DFT results

Q: What does r2SCAN+rVV10 give for the etch step (*Ge)(*Si)(*SiH)SiF + HF(g) → (*Ge)(*Si)SiF2 + *SiH2 (HF breaking the Si-Si dimer bond; Ge in place of one of the site's Si neighbours) on (2×1)-reconstructed Si(100) carrying one H on every dimer atom (surface area of 1.18 nm² per cell)?
A: The Si-F distance at the transition state (a bond that the reaction forms) is 2.02 Å, the Si-H distance at the transition state (a bond that the reaction forms) is 2.02 Å, the F-H distance at the transition state (a bond that the reaction breaks) is 1.02 Å, the Si-Si distance at the transition state (a bond that the reaction breaks) is 2.92 Å and the lower bound on the transition state's imaginary frequency is 354 cm-1.

Task: estimate the r2SCAN+rVV10 result for the etch step (*O)2SiF2 + CH2F2(g) → (*O)SiF3 + *OCH2F (CH2F2 breaking the Si-O back bond) on low-quartz SiO2 (0001) surface covered with geminal silanols at 9.7 OH groups per nm² (simulation cell of 1.44 nm²).
Answer: Si-F distance at the transition state (a bond that the reaction forms) 1.73 Å, O-C distance at the transition state (a bond that the reaction forms) 2.25 Å, F-C distance at the transition state (a bond that the reaction breaks) 2.51 Å and Si-O distance at the transition state (a bond that the reaction breaks) 1.71 Å